compound & case & theory & remark & theoretical band gap [eV] \\
\hline
GaSe-type Ga₂SSe homobilayer with Se-terminated inner faces and S-terminated outer faces in AbbA BaaB stacking, Ga pairs in the middle of each layer & site order: bottom to top, uppercase = anion & rev-vdW-DF2 & not checked against measurements & 1.63 \\